Calculated properties

H5IO6 (space group P2_1/c)
functional: r2SCAN+rVV10
formation energy: -0.73 eV/atom
measured: formation enthalpy = -185.78 kcal/mol, or -0.67135 eV/atom (from solid iodine and gaseous elements)

KTi12Se16 (potassium titanium selenide) (space group P-1)
functional: r2SCAN
formation energy: -1.40 eV/atom

LaPtP (lanthanum platinum phosphide) (space group P6_3/mmc)
functional: r2SCAN
formation energy: -1.55 eV/atom

Sc2NiS (space group Cmcm)
functional: r2SCAN
formation energy: -1.28 eV/atom

Sr3BiO6 (strontium bismuth oxide) (space group R-3)
functional: r2SCAN
formation energy: -2.18 eV/atom

K2MnS2 (potassium manganese sulfide) (space group Ibam)
functional: r2SCAN
formation energy: -1.35 eV/atom

CaGe (space group Cmcm)
functional: r2SCAN
formation energy: -0.76 eV/atom

MnNi3Ge2 (space group P63/mmc)
functional: r2SCAN
formation energy: -0.27 eV/atom